Crystal	Symmetry	Method	Formation energy [eV per atom]
NaYCl2Br2	R3m, No. 160	PET-OMat-S (machine-learned potential)	-2.0